At the DFT (LDA) level, ordered Hf0.25Zr0.5Ti0.25Si0.75Ge0.25 (Pm) (remark: doubtful: it includes the strain energy of another functional's geometry) shows a mixing enthalpy with respect to Pm HfTi3Si3Ge and Pm HfZr3Si3Ge of 18.47 meV per atom.